Computed values

PBE0-D3(BJ) predicts that the gas-phase reaction CH2C(OH)CHCO → CH2C(O)CHCO + H (remark: not checked against measurements) has a molar enthalpy of reaction at 298 K of 326.3 kJ/mol and an entropy of reaction at 298 K and 1 bar of 119 J/(mol K).
PW6B95-D3(BJ)//ωB97X-D3(BJ) gives the gas-phase ligand exchange Ir(acac)(CO)2 + AlI3 → IrI(CO)2 + Al(acac)I2 (acac: acetylacetonate) (remark: not checked against measurements) an enthalpy change from reactants to products at 298 K of -74.6 kJ/mol.